DFT results

- elemental iron in Im-3m, in shear on (112) along [11-1], other stresses relaxed: RPBE (remark: functionals differ widely for this metal; past the first instability in PBEsol) τ_true(γ = 24.5%) 12.2 GPa, τ_true(γ = 28%) 13.0 GPa, τ_true(γ = 31.5%) 13.5 GPa, τ_true(γ = 35%) 13.6 GPa, τ_true(γ = 38.5%) 13.3 GPa, τ_true(γ = 42%) 12.6 GPa
- ZnO in P63mc, wurtzite structure, under a constant hydrostatic pressure of 4 GPa, in shear on (0001) along [1-100], other stresses relaxed, stress and strain counted from the hydrostatic state: PBEsol τ_true(γ = 21%) 5.82 GPa, τ_true(γ = 24.5%) 6.39 GPa, τ_true(γ = 28%) 6.79 GPa, τ_true(γ = 31.5%) 7.00 GPa, τ_true(γ = 35%) 6.88 GPa, τ_true(γ = 38.5%) 6.07 GPa
- aluminium arsenide in F-43m, under a constant hydrostatic pressure of 4 GPa, in shear on (111) along [11-2], other stresses relaxed, stress and strain counted from the hydrostatic state: RPBE τ_true(γ = 21%) 4.26 GPa, τ_true(γ = 24.5%) 4.56 GPa, τ_true(γ = 28%) 4.75 GPa, τ_true(γ = 31.5%) 4.78 GPa, τ_true(γ = 35%) 4.73 GPa, τ_true(γ = 38.5%) 4.55 GPa
- BeSe in F-43m, in shear on (111) along [1-10], other stresses relaxed: r2SCAN τ_true(γ = 38.5%) 10.5 GPa, τ_true(γ = 39.4%) 10.3 GPa